DFT results

r2SCAN ΔSCF on r2SCAN+rVV10 geometries run on bare Mo(110), surface Mo atom (bonded to 10 Mo, and to N of the adsorbate; 0.1 Å above the adsorbate-free surface's top heavy atom) beside the adsorbed product of the step NH3 → NH2* + H* (NH3 dissociates at a bond to H), coverage 0.89 per nm² (remark: the product may have lower forms) finished: Mo 3d5/2 binding energy (referenced to the Fermi level, calibrated to one measured line) = 227.83 eV, Mo 3d5/2 CLS relative to the substrate component = -0.06 eV, Mo 3d5/2 initial-state shift vs. the substrate line = 0.05 eV, final-state relaxation term in BE(Mo 3d5/2) − BE(substrate Mo 3d5/2) = -0.11 eV